Computed values

* tetragonal CoNi6Ga (P4/mmm, #123): MACE-MPA-0 (machine-learned potential) lowest optical-branch frequency at the BZ center (negative for an imaginary mode) 136.3 cm-1
* rhombohedral Rb3K2AgSb2 (R-3m, #166): PET-OMAD-S (machine-learned potential) lowest optical-branch frequency at the BZ center (negative for an imaginary mode) 35.16 cm-1
* tetragonal ordered Mg0.5Zn0.5S (P-4m2, #115), (001)-plane biaxial strain: +0.75%: SevenNet-l3i5 (machine-learned potential) lowest optical-branch frequency at the BZ center (negative for an imaginary mode) 102.8 cm-1
* Ta4AlPb (I422): PET-OMAD-S (machine-learned potential) lowest optical-branch frequency at the BZ center (negative for an imaginary mode) 59.97 cm-1
* rhombohedral SrFeSb2O6 (R3, #146): MACE-MPA-0 (machine-learned potential) lowest optical-branch frequency at the BZ center (negative for an imaginary mode) 72.70 cm-1
* tetragonal TaRh2Al (P4/mmm, #123): BEEF-vdW lowest optical-branch frequency at the BZ center (negative for an imaginary mode) 127.5 cm-1
* rhombohedral CdIn4Sb4Se (R3m, #160): PET-MAD-S 1.6 (machine-learned potential) lowest optical-branch frequency at the BZ center (negative for an imaginary mode) 24.38 cm-1
* TiFeBC (P4/nmm): MACE-MPA-0 (machine-learned potential) (remark: not the ground state) lowest optical-branch frequency at the BZ center (negative for an imaginary mode) 124.5 cm-1
* triclinic C6H4F4Br2P2 (P-1, #2): r²SCAN+D3(BJ)-ATM lowest optical-branch frequency at the BZ center (negative for an imaginary mode) 30.77 cm-1, ε∞ (isotropic average) 2.881, isotropically averaged refractive index n(λ → ∞) 1.697
* tetragonal KMg4As3 (P4/mmm, #123): PET-OMat-S (machine-learned potential) lowest optical-branch frequency at the BZ center (negative for an imaginary mode) 36.21 cm-1
* cubic Fe7Ni (Fm-3m, #225): SevenNet-l3i5 (machine-learned potential) (remark: not the ground state) lowest optical-branch frequency at the BZ center (negative for an imaginary mode) 100.5 cm-1
* tetragonal Be2SnSiP4 (I-4, #82): PET-OMAD-S (machine-learned potential) lowest optical-branch frequency at the BZ center (negative for an imaginary mode) 125.5 cm-1
* monoclinic C4H3OsO4P (Cc, #9): rVV10 lowest optical-branch frequency at the BZ center (negative for an imaginary mode) 40.87 cm-1
* trigonal Ba3SrZn3H14 (P31m, #157): SevenNet-l3i5 (machine-learned potential) lowest optical-branch frequency at the BZ center (negative for an imaginary mode) -226.9 cm-1
* rhombohedral KInI3 (R-3, #148): LDA lowest optical-branch frequency at the BZ center (negative for an imaginary mode) 30.18 cm-1
* tetragonal Cd4SnTe5 (I4/mmm, #139): MACE-MPA-0 (machine-learned potential) lowest optical-branch frequency at the BZ center (negative for an imaginary mode) 23.42 cm-1
* tetragonal Fe2Pd9Cu (P4/mmm, #123): PET-OMat-S (machine-learned potential) lowest optical-branch frequency at the BZ center (negative for an imaginary mode) 73.15 cm-1
* orthorhombic Na3PuO4 (Fmmm, #69): GGA-PBEsol lowest optical-branch frequency at the BZ center (negative for an imaginary mode) 34.88 cm-1
* orthorhombic In3AlP2Sb2 (Amm2, #38): PET-OMAD-S (machine-learned potential) lowest optical-branch frequency at the BZ center (negative for an imaginary mode) 36.11 cm-1
* tetragonal TiCo2Sn (P4/mmm, #123), (001)-plane biaxial strain: +0.5%: r²SCAN lowest optical-branch frequency at the BZ center (negative for an imaginary mode) 133.3 cm-1
* cubic Co4P6N12O (I-43m, #217): PET-OMat-S (machine-learned potential) (remark: not the ground state) lowest optical-branch frequency at the BZ center (negative for an imaginary mode) 137.8 cm-1
* tetragonal Mg2Zn2SeTe3 (P-4m2, #115): MACE-MPA-0 (machine-learned potential) lowest optical-branch frequency at the BZ center (negative for an imaginary mode) 43.65 cm-1
* tetragonal K2ZrI4Br2 (I4/m, #87): LDA lowest optical-branch frequency at the BZ center (negative for an imaginary mode) -35.20 cm-1
* orthorhombic La4PdAg3 (Pmm2, #25): HSE06 lowest optical-branch frequency at the BZ center (negative for an imaginary mode) 18.13 cm-1
* tetragonal LaPtPb2Si (I4mm, #107): rev-vdW-DF2 lowest optical-branch frequency at the BZ center (negative for an imaginary mode) 35.40 cm-1
* CoCuAl5 (R3m): EAM (force field) (remark: doubtful: it relaxed to a cell whose proportions differ from the given one's by over 8%) lowest optical-branch frequency at the BZ center (negative for an imaginary mode) 50.88 cm-1
* rhombohedral cesium iodate (CsIO3) (R3m, #160), -2.4% biaxial strain parallel to (0001), zero out-of-plane strain: PET-OMat-S (machine-learned potential) lowest optical-branch frequency at the BZ center (negative for an imaginary mode) 71.21 cm-1
* rhombohedral Ti2Cr2C3 (R-3m, #166): GGA-PBEsol lowest optical-branch frequency at the BZ center (negative for an imaginary mode) 83.81 cm-1
* monoclinic MgCu2SiS2Se2 (C2, #5): GGA-PBEsol lowest optical-branch frequency at the BZ center (negative for an imaginary mode) 64.02 cm-1
* monoclinic Mo2Cr2C3 (C2/m, #12): SevenNet-l3i5 (machine-learned potential) lowest optical-branch frequency at the BZ center (negative for an imaginary mode) 102.0 cm-1
* tetragonal HfTa2Zn3 (P4/mmm, #123): SOGGA11 lowest optical-branch frequency at the BZ center (negative for an imaginary mode) 74.64 cm-1
* L12 yttrium trialuminide: GGA-PBEsol lowest optical-branch frequency at the BZ center (negative for an imaginary mode) 182.7 cm-1